First-principles data

BaHOBr [P63mc]
functional: GGA-PBEsol
bulk modulus K: 31 GPa

Al5Co3Mn3Ge [Cmm2]
functional: MACE-MPA-0 (machine-learned potential)
bulk modulus K: 138 GPa

TlIF6 [R-3m]
functional: PET-MAD-S 1.6 (machine-learned potential)
bulk modulus K: 18 GPa

Au15AgSn4 [P4/mmm]
functional: GGA-PBEsol
bulk modulus K: 132 GPa

Hf3YN4 [P63/mmc]
functional: HSE06 hybrid DFT
bulk modulus K: 247 GPa

Ga2Al4FeSc2 [I4/mmm]
functional: HSE06 hybrid DFT
bulk modulus K: 95 GPa

CuIr [I41/amd]
functional: HSE06 hybrid DFT
bulk modulus K: 251 GPa

MgZn3Se4 [P3m1]
functional: PET-OMat-S (machine-learned potential)
bulk modulus K: 52 GPa

MgZrHg [P4/nmm], on the lattice of MgZrZn
functional: HSE06 hybrid DFT
bulk modulus K: 101 GPa

Ta2RuSi2 [P4/mbm]
functional: r2SCAN meta-GGA
bulk modulus K: 234 GPa

NiIr2Cr [I-4m2]
functional: SevenNet-l3i5 (machine-learned potential)
bulk modulus K: 302 GPa

CuSnSb [F-43m]
functional: DFT-LDA
bulk modulus K: 80 GPa

NaGeBiTe3 [P3m1]
functional: PET-OMat-S (machine-learned potential)
bulk modulus K: 31 GPa

NbZr4CN4 [R3m]
functional: MACE-MPA-0 (machine-learned potential)
bulk modulus K: 266 GPa

NbCaB4 [P6/mmm]
functional: PET-OMat-S (machine-learned potential)
bulk modulus K: 176 GPa

Ga2AlIn3N3Sb3 [P31m]
functional: GGA-PBEsol
bulk modulus K: 71 GPa

BaCaBi [P4/nmm], on the lattice of BaCaSb
functional: PET-MAD-S 1.6 (machine-learned potential)
bulk modulus K: 32 GPa

Co8Fe2WTa [P-4m2]
functional: MACE-MPA-0 (machine-learned potential)
bulk modulus K: 252 GPa

Pb4Ni3Pt2 [P3m1], lattice fixed to that of Pt2Ni3Sn4
functional: r2SCAN meta-GGA
bulk modulus K: 175 GPa

lutetium oxyfluoride [R-3m]
functional: MACE-MPA-0 (machine-learned potential)
bulk modulus K: 149 GPa

In3Os [P42/mnm]
functional: r2SCAN meta-GGA
bulk modulus K: 105 GPa

ZrGa6 [Fm-3m]
functional: HSE06 hybrid DFT
bulk modulus K: 78 GPa

PdIr5 [P4/mmm]
functional: PET-OMat-S (machine-learned potential)
bulk modulus K: 293 GPa

Bi2Sr3O4Te2 [R-3m]
functional: r2SCAN+D3(BJ)
bulk modulus K: 50 GPa

SnCaCl6 [R-3]
functional: HSE06 hybrid DFT
bulk modulus K: 18 GPa

ordered Si0.5Sn0.5 [P63mc]
functional: PET-OMat-S (machine-learned potential)
bulk modulus K: 52 GPa

AlInPSb [P3m1], lattice fixed to that of InGaPSb
functional: r2SCAN meta-GGA
bulk modulus K: 63 GPa

HgCd2O3 [Imm2]
functional: GAM
bulk modulus K: 80 GPa

KGe6 [Cmcm]
functional: PET-OMat-S (machine-learned potential)
bulk modulus K: 41 GPa

Cs2AgAuS2 [Ama2]
functional: GGA-PBEsol
bulk modulus K: 39 GPa

pyrite-type platinum diphosphide
functional: GGA-PBEsol
bulk modulus K: 197 GPa

AgKC2 [P42/mmc]
functional: r2SCAN meta-GGA
bulk modulus K: 28 GPa